First-principles data

At the r²SCAN+D3(BJ) level, BiAlBa$_{6}$Sb [P$\bar{6}$, #174] shows a N(E) within ~0.2 eV of E$_{F}$ of 0.917 states/eV per atom.
According to MS-PBEl, Be$_{2}$ZnS$_{3}$ [Cc, #9] has a harmonic mean of the directional hole effective masses of 0.494 m_0 and a median optical excitation energy of 7.487 eV.
According to rVV10, Pt$_{2}$VSSe$_{5}$ [P3m1, #156] (spins ferromagnetic) has a calculated energy band gap of 0.00 eV.
According to r2SCAN, AlPd$_{3}$CoNi [P$\bar{6}$m2, #187] (on the lattice of NiAuPd3Al) has a N(E) within ~0.2 eV of E$_{F}$ of 0.678 states/eV per atom, a spin polarisation near the Fermi level of -46.85 % and a max. atomic spin moment m$_{s}$ of 2.310 μ_B.